DFT results

silicon (100)-(2×1) with a single hydrogen on each dimer atom, etch step H(g) → H (on its neighbour Ge), with the surface's Si-Ge parted (the first reaction of H• near the Si-Ge back bond of (*Ge)2(*SiH)SiH; Ge in place of two of the site's Si neighbours), periodic surface cell, 1.18 nm² in area
functional: r²SCAN+rVV10
remark: this method missed its lab check on barriers; another bond may react more easily; no saddle was found; semilocal DFT tends to lower or remove radicals' barriers
activation barrier (from the start of the path): 0.00 eV

low-cristobalite SiO₂(101) carrying 4.9 single silanol (≡Si–OH) sites per nm², etch step (*O)3Si(NH2) + HF(g) + H2O(g) → (*O)2SiF(NH2) + *OH + H2O(g) (HF breaking the Si-O back bond, with H2O as the proton's relay), simulation box with 1.63 nm² in-plane area
functional: rev-vdW-DF2//r²SCAN+rVV10
remark: r2SCAN+rVV10 missed its lab check on barriers
activation barrier (from the adsorbed state): 1.11 eV
transition-state energy (relative to the separated reactants): -0.13 eV
reverse barrier (from the adsorbed products): 0.01 eV